Calculated properties

Ca2TiMnO6 in P4/mmm, No. 123
functional: WC
remark: doubtful: it includes the strain energy of another functional's geometry
formation energy per atom: -2.74 eV atom⁻¹